Computed values

Pm2SCl2 (R-3m) by rev-vdW-DF2 (remark: 4f moments left out) -> net magnetic moment 0.00 μB/atom